First-principles data

At the rev-vdW-DF2 level, the reaction Ru(CO)* → Ru* + CO* on Ru(10-15) (remark: an earlier saddle may be higher) shows a length of the breaking Ru-O bond in the transition state of 2.94 Å, a TS imaginary mode frequency with a frozen slab (absolute value) of 40 cm⁻¹, a net Bader charge of the adsorbate at the transition state of -0.43 e and a ZPE correction to E_a,fwd of -0.01 eV.